Calculated properties

GGA-PBE predicts that hexagonal Be5Hf (#191) has a unit-cell edge length a of 4.525 Å, a unit-cell parameter c of 3.438 Å, a ρ_calc of 6.090 g cm⁻³, a mean NN distance of 2.234 Å and a mean nearest-neighbour (NN) distance of hafnium for a coordination number of 18 of 2.765 Å. In experiments on it, a = 4.519, c = 3.465 Å (D2d) and the density is 6.006 g/cm³ (X-ray density). r2SCAN meta-GGA gives Zr substituting for Ga in α-Ga2O3 (R-3c) (12.5% Zr) a unit-cell edge length a of 5.109 Å, a unit-cell parameter c of 13.77 Å, a ⟨d⟩ from the doped site to its 6 NNs of 2.125 Å and a change in cell volume per atom of 6.761 %. GGA-PBE predicts that a (10-10) film of NbN (about 8 Å thick) has a unit-cell edge length a of 2.982 Å, a lattice parameter b of 5.567 Å, a mean NN distance of 2.156 Å and a thickness between the outermost atoms of 6.455 Å. PBE+D3(BJ) predicts that Cr at the vanadium position in hexagonal WVS2Te2 (#187) (site fraction 1/4) has a unit-cell edge length a of 3.271 Å, a unit-cell parameter c of 13.03 Å, a ⟨d⟩ from the doped site to its 6 NNs of 2.627 Å and a change in cell volume per atom of -0.033 %. GGA-PBEsol gives Sn at the In position (next to 4 Sb) in orthorhombic In2Al2PSb3 (#25) (25% Sn-doped) a unit-cell edge length a of 4.393 Å, a lattice parameter b of 8.739 Å, a unit-cell parameter c of 6.174 Å, a ⟨d⟩ from the doped site to its 4 NNs of 2.847 Å and a change in cell volume per atom of 1.184 %. PBE+D3(BJ) predicts that I at the Te position (site 2 of 4) in monoclinic NbW3Se2S2Te4 (#6) (12.5% I-doped) has a unit-cell edge length a of 5.862 Å, a lattice parameter b of 3.386 Å, a unit-cell parameter c of 13.05 Å, a ⟨d⟩ from the doped site to its 3 NNs of 2.745 Å and a change in cell volume per atom of -0.679 %. GGA-PBE gives Al substituting for Zn in CdZnSSe (P3m1) (1 in 9) a unit-cell edge length a of 4.113 Å, a unit-cell parameter c of 6.834 Å, a ⟨d⟩ from the doped site to its 4 NNs of 2.385 Å and a change in cell volume per atom of 1.240 %. DFT-LDA predicts that B at the P position (site 4 of 5) in trigonal TaWMo3P5 (#156) (site fraction 1/20) has a unit-cell edge length a of 3.190 Å, a unit-cell parameter c of 15.92 Å, a ⟨d⟩ from the doped site to its 6 NNs of 2.377 Å and a change in cell volume per atom of -1.059 %.